Calculated properties

crystal & space group & case & theory & remark & result \\
\hline
In2PSb & R-3m, #166 & (0001)-plane biaxial strain: +3% & AM05 & - & density of states N(E) averaged over approximately E_F ± 0.2 eV 0.517 states/eV per atom; mean Fermi speed 7.756 10⁵ m/s \\
TaSe2 & - & sheet, on the lattice of VSe2 & DFT (LDA) & - & density of states N(E) averaged over approximately E_F ± 0.2 eV 0.564 states/eV per atom \\
Ni2WSn & Fm-3m & on the lattice of Ni2MnSn & PW91 & - & density of states N(E) averaged over approximately E_F ± 0.2 eV 1.056 states/eV per atom; mean Fermi speed 2.852 10⁵ m/s; maximum local spin moment 0.000 Bohr magnetons \\
Ni3Sn2Sb2 & Cm & - & DFT-r2SCAN & - & density of states N(E) averaged over approximately E_F ± 0.2 eV 0.388 states/eV per atom \\
Th3B2C3 & P2/m, #10 & +2% [001] uniaxial strain & DFT-r2SCAN & - & density of states N(E) averaged over approximately E_F ± 0.2 eV 0.310 states/eV per atom; E(ε) − E(0) 6.468 meV/atom; axial stress under uniaxial loading (tensile positive) 6.266 GPa \\
MnFeCo3Pd3 & P4mm, #99 & - & DFT-PBE & - & density of states N(E) averaged over approximately E_F ± 0.2 eV 0.937 states/eV per atom; electron spin polarization in an energy window around E_F -64.04 %; maximum local spin moment 3.697 Bohr magnetons \\
LiInO2 & P4/mmm, #123 & P = 5 GPa & rev-vdW-DF2 & - & density of states N(E) averaged over approximately E_F ± 0.2 eV 0.081 states/eV per atom \\
MoP & P-6m2 & -1% biaxial strain in the (0001) plane & revPBE & - & density of states N(E) averaged over approximately E_F ± 0.2 eV 0.391 states/eV per atom; mean Fermi speed 6.178 10⁵ m/s; E(ε) − E(0) 3.231 meV/atom; mean in-plane stress (negative in compression) -3.609 GPa \\
TaNbAsP & Imm2, #44 & (001)-plane biaxial strain: -1% & DFT-PBE & - & density of states N(E) averaged over approximately E_F ± 0.2 eV 0.145 states/eV per atom; E(ε) − E(0) 3.746 meV/atom; mean in-plane stress (negative in compression) -3.520 GPa \\
C15 ZrMo2 & Fd-3m, #227 & - & DFT (LDA) & - & density of states N(E) averaged over approximately E_F ± 0.2 eV 0.544 states/eV per atom \\
delta-NbNi3 & - & - & DFT-PBEsol & - & density of states N(E) averaged over approximately E_F ± 0.2 eV 0.646 states/eV per atom \\
HfTiNbN3 & I4mm, #107 & +3% biaxial (110) strain at constant perpendicular cell length & DFT-PBEsol & - & density of states N(E) averaged over approximately E_F ± 0.2 eV 0.357 states/eV per atom; mean in-plane stress (negative in compression) 18.01 GPa \\
Hf3Zr2N5 & R-3m & -1.5% biaxial strain in the (0001) plane, other dimensions held & vdW-DF-C09 & - & density of states N(E) averaged over approximately E_F ± 0.2 eV 0.313 states/eV per atom; E(ε) − E(0) 10.77 meV/atom; mean in-plane stress (negative in compression) -10.22 GPa \\
WRuN & P4/nmm, #129 & - & DFT-r2SCAN & - & density of states N(E) averaged over approximately E_F ± 0.2 eV 0.676 states/eV per atom \\
PdAg & Pm, #6 & - & RPBE & - & density of states N(E) averaged over approximately E_F ± 0.2 eV 0.531 states/eV per atom \\
SbAlPAs & Pmm2 & - & DFT-PBEsol & - & density of states N(E) averaged over approximately E_F ± 0.2 eV 0.242 states/eV per atom; mean Fermi speed 6.351 10⁵ m/s \\
HfTa2NbC4 & Cmmm & - & DFT-PBEsol & - & density of states N(E) averaged over approximately E_F ± 0.2 eV 0.318 states/eV per atom \\
CuZnBiS4 & I-4, #82 & P = 0.5 GPa & PBE+D3(BJ) & doubtful & density of states N(E) averaged over approximately E_F ± 0.2 eV 0.305 states/eV per atom \\
TiMoCoAl5 & P4/mmm, #123 & - & RPBE & - & density of states N(E) averaged over approximately E_F ± 0.2 eV 0.735 states/eV per atom \\
WReSe4 & P-6m2 & - & r2SCAN+rVV10 & - & density of states N(E) averaged over approximately E_F ± 0.2 eV 0.372 states/eV per atom; electron spin polarization in an energy window around E_F 63.54 %; maximum local spin moment 0.820 Bohr magnetons \\
VNbCP & P-6m2, #187 & -2.4% biaxial (10-10) strain at constant perpendicular cell length & DFT-PBE & - & density of states N(E) averaged over approximately E_F ± 0.2 eV 0.362 states/eV per atom; E(ε) − E(0) 25.63 meV/atom; mean in-plane stress (negative in compression) -14.69 GPa \\
LuAg2 & I4/mmm, #139 & - & DFT-PBEsol & - & density of states N(E) averaged over approximately E_F ± 0.2 eV 0.341 states/eV per atom; mean Fermi speed 6.637 10⁵ m/s; orientationally averaged unscreened plasma frequency 4.980 eV; intraband plasma energy for polarisation parallel to the basal plane 5.142 eV; Drude plasma frequency for light polarized along c 4.638 eV; ⟨ρλ⟩ (orientational average) 15.63 10⁻¹⁶ Ω m² \\
HfMoN2 & P-6m2, #187 & P = 15 GPa & DFT-PBEsol & - & density of states N(E) averaged over approximately E_F ± 0.2 eV 0.284 states/eV per atom; mean Fermi speed 2.639 10⁵ m/s \\
TiCu & Amm2 & -3% uniaxial strain along [100] & DFT-PBEsol & - & density of states N(E) averaged over approximately E_F ± 0.2 eV 1.029 states/eV per atom \\